First-principles data

HCN(ads) on Si-terminated t-WSi₂(112) (N precoverage = 12.1 nm⁻²), 1.24 nm² cell / rev-vdW-DF2 (remark: the surface itself rearranges; the layer rearranges into a lower form than its reference; the layer has a lower arrangement that the search missed; may include a further rebuilding of the surface) / shortest bond from adsorbate C to surface Si: 1.89 Å / shortest bond from adsorbate N to surface Si: 1.77 Å / C-H bond length within the adsorbate: 1.10 Å / C-N bond length within the adsorbate: 1.37 Å
Mo(acac)3 adsorbate on the (110) face of Mo bearing an adlayer of 11.4 silicon atoms per square nanometer, 1.75 nm² cell, acac: acetylacetonate / rev-vdW-DF2 / shortest bond from adsorbate C to surface Si: 1.96 Å / shortest bond from adsorbate O to surface Si: 1.74 Å / longest C-C bond length within the adsorbate: 1.53 Å / longest Mo-O bond length within the adsorbate: 2.21 Å / longest C-O bond length within the adsorbate: 1.50 Å